Calculated properties

| formula | symmetry | case | functional | remark | result |
|---|---|---|---|---|---|
| trigonal RbCdSbCl6 | P312 | -1.2% biaxial strain in the (0001) plane | BLYP | - | calculated lowest direct band-gap energy E_dir 3.617 eV |
| monoclinic Ni3AuSn2Sb | Cm | +1% biaxial strain in the (001) plane | MACE-MPA-0 (machine-learned potential) | - | V/N 18 Å³ per atom |
| cubic Ca6In2O | Fm-3m | +2% biaxial strain in the (110) plane | DFT-r2SCAN | - | V/N 28 Å³ per atom |
| C12H16Cl2AuN4O2 | P-1 | +1.6% biaxial strain in the (001) plane, other dimensions held | HSE06+D3(BJ) | doubtful: the average over energy may be far from the value at the Fermi level itself, and can even change the other way | density of states within about 0.4 eV of the Fermi energy 0.067 states/eV per atom |
| rhombohedral In4PSb3 | R3m | - | r2SCAN-L | - | density of states within about 0.2 eV of the Fermi energy 0.043 states/eV per atom |
| L10 AuCu | P4/mmm | -1.5% biaxial strain in the (100) plane | r2SCAN+SOC | - | density of states within about 0.2 eV of the Fermi energy 0.290 states/eV per atom; average Fermi velocity 11.01 10⁵ m/s; strain energy per atom 3.310 meV per atom; direction-averaged in-plane stress σip (positive for tension) -1.833 GPa |
| Ta3Nb4Ru6 | R-3m | - | PET-OMat-S (machine-learned potential) | - | bulk modulus K 223 GPa |
| orthorhombic Ge2H6O2S | Cmcm | - | TPSS | - | hole eff. mass (directional harmonic avg.) 1.615 mₑ |